Simulation summary

| Crystal | Symmetry | Case | Method | Result |
|---|---|---|---|---|
| TiOF2 | P3121 | - | DFT (r2SCAN) | heat of formation -3.56 eV atom⁻¹ |
| K2F5 (potassium fluoride) | C2/m | - | r2SCAN+rVV10 | heat of formation -1.79 eV atom⁻¹ |
| TmNi2Al3 intermetallic | P6/mmm | - | DFT (PBE) | V/N 15.7 Å^3/atom |
| K2NaTiF6 (potassium sodium titanium fluoride) | Immm | - | r2SCAN+U | heat of formation -3.37 eV atom⁻¹ |
| chalcopyrite CdSiAs2 | I-42d | - | DFT (r2SCAN) | V/N 23.9 Å^3/atom |
| Mn7Rh3 intermetallic | Amm2 | - | DFT (r2SCAN) | heat of formation -0.37 eV atom⁻¹ |
| RaZn2P2 | Pnma | - | DFT (r2SCAN) | net magnetic moment μ 0.00 μB/atom |
| LiSrP (lithium strontium phosphide) | P63/mmc | gap: G0W0, wavelength: 589, thickness: 500 | r2SCAN with independent particles and G0W0's gap, at 589 nm | n at 589 nm (for ħω < direct E_g) 2.79; double refraction at 589 nm (if that is longer than the direct-gap wavelength) 0.314 |